Calculated properties

HSE06 run on orthorhombic Cu₃VTe₂S₂ (Cmm2, #35) finished: electronic permittivity = 7.56, refractive index = 2.75, birefringence = 0.297, reflectance below the gap = 0.218, electronic polarisability = 29.4 Å³ per formula unit
r2SCAN+rVV10 run on hexagonal ordered W₀.₈₇₅Mo₀.₁₂₅Se₂ (P6̄m2, #187), 300 K finished: median free path (heat carriers) = 180 nm, median speed (heat carriers) = 2.7 km/s, median lifetime (heat carriers) = 57 ps